Calculated properties

Calculations on CaMn2Au4 [I4/mmm] with r²SCAN yield an E(lowest collinear) − E(spin spiral) of 0.0 meV per magnetic atom, a spin-spiral rotation angle per unit length of 0 ° per nm, an angular deviation δθ from collinearity for the nearest twisted spin pair in the magnetic spiral of 0.00 ° and a share of the cost of twisting the spins removed by exchange frustration of 65 %.

Calculations on Fe2HfO5 [Cmcm] with r²SCAN yield an E(lowest collinear) − E(spin spiral) of 0.0 meV per magnetic atom, a spin-spiral rotation angle per unit length of 0 ° per nm and an angular deviation δθ from collinearity for the nearest twisted spin pair in the magnetic spiral of 0.00 °.